3C-silicon carbide, substitutional gold impurity at the carbon site, charge state +3; DFT-r2SCAN; diagonal element of the isotropic on-site force-constant matrix of Au 17.2 eV/Å²
diamond-cubic germanium, gold on a lattice site, charge state -1; DFT-r2SCAN (remark: rough, as its electronic state depends on the k-points; sensitive to a small gap between the defect's levels); minimum principal value of the onsite force-constant tensor Φii of the gold atom 7.6 eV/Å²; on-site force constant of Au along the intermediate principal axis 10.8 eV/Å²; on-site force constant of Au along the stiffest direction 11.0 eV/Å²